Na15Ba12RhAs16 in P1
functional: r²SCAN+rVV10
E_form: -0.94 eV/atom

Rh2InSn2 in Pmmn, without spin polarization
functional: r2SCAN
cell volume per atom: 19.4 Å3/atom

Pb2SnO4 in P42/mbc
functional: HSE06
calculated smallest valence-to-conduction band separation at the same k-point: 3.31 eV
calculated band gap with SOC: 3.08 eV

RbCu2I3 in Pnma
functional: r2SCAN
net magnetization: 0.00 μB/atom